First-principles data

Crystal	Space group	System	Theory	Result	lab value
trigonal Hf₂Se₃Te	P3m1	-	PBE+D3(BJ)	density of electronic states g(E) within roughly 0.2 eV on either side of the Fermi level 0.312 states/eV per atom	-
Co9Pt2Pd	P4/mmm	-	SevenNet-l3i5 (machine-learned potential)	lowest ω_opt(Γ) (< 0 if imaginary) -72.85 cm⁻¹	-
α-B	R-3m	+1.2% shear strain between [1-100] and [0001]	PBEsol	harmonic mean of the directional hole effective masses 0.279 m₀; energy relative to the unstrained structure 0.664 meV per atom; shear stress τ 2.477 GPa	unstrained B (β-rhombohedral, R-3m): hole mass = 1.8 m_e
PdVSi2	Pmc21	-	PET-OMat-S (machine-learned potential)	lowest ω_opt(Γ) (< 0 if imaginary) 108.2 cm⁻¹	-